Simulation summary

MoCl5 adsorbed on a full inhibitor layer of phenol (bound by phenol + OH* → C6H5O* + H2O; 4.1 per nm²), less one molecule per cell, on amorphous SiO2 with 4.1 OH/nm² (1.45 nm² periodic slab model) was studied in r2SCAN+rVV10 (remark: one patch of a glass that a learned potential made; the slab has a lower form), where its minimum Mo(molecule)–C(inhibitor) distance equals 3.15 Å, its z-position of the precursor Mo relative to the top heavy atom of the undisturbed layer equals -0.2 Å and its net charge of the adsorbed molecule by Bader charge analysis equals -0.15 e.